{"formula": "PbTiO3 (perovskite)", "case": "(111) film at 0% biaxial strain, space group Cm, pseudocubic axes a ≤ b ≤ c, single domain at 0 K and fixed strain", "xc": "DFT-LDA", "remark": "the same calculation in r2SCAN+rVV10 missed its lab check; the field probably drives it into or near another form; the cell is polar, so this may be a frozen ferroelectric's response; r2SCAN+rVV10 missed a lab check of how strain shifts anatase's soft mode", "polarization induced by 1 MV/cm (normal to the film, in the softer sense) [μC/cm²]": 36.53, "energy density stored at 1 MV/cm (normal to the film, in the softer sense) [J/cm³]": 20.44}